DFT results

tetragonal OsCs2O2Cl4 [I4/mmm, #139], recoil-free γ-ray resonance absorption by osmium-189
functional: r2SCAN+rVV10
quadrupolar coupling constant at the Os nucleus: -46.28 mm/s
main component Vzz of the EFG tensor at Os: -65.0 ×10²¹ V/m²
EFG asymmetry (Os): 0.00